{"compound": "ZrCu", "space_group": "P21/m", "system": "r2SCAN structure, axes a < b < c", "method": "HSE06", "remark": "the lattice has imaginary phonons at 295 K in one or more functionals", "Fermi velocity averaged over the Fermi surface [×10⁵ m/s]": 3.54}
{"compound": "ScOsB₂", "space_group": "Pnma, orthorhombic", "system": "r2SCAN structure, axes b < a < c", "method": "PBEsol", "Fermi velocity averaged over the Fermi surface [×10⁵ m/s]": 2.42}
{"compound": "TlCu₂S₂", "space_group": "I4/mmm, tetragonal", "system": "r2SCAN structure", "method": "r2SCAN", "Fermi velocity averaged over the Fermi surface [×10⁵ m/s]": 3.59}
{"compound": "HfNiP", "space_group": "Pnma, orthorhombic", "system": "r2SCAN structure, axes b < a < c", "method": "PBEsol", "Fermi velocity averaged over the Fermi surface [×10⁵ m/s]": 2.93}